At the PET-OMat-S (machine-learned potential) level, Fe3Ni3Au2 intermetallic [P2/m, no. 10] (remark: doubtful: the cell and its end members may not have kept one structure) shows an energy relative to the composition-weighted average of Fe3Ni5 and Fe3Au5 in their P2/m forms of 56.59 meV/atom.